DFT results

Si: silicon with 2 Si added, in charge state +2, structure bbb4d9 | PBEsol | energy relative to the starting structure 0.12 eV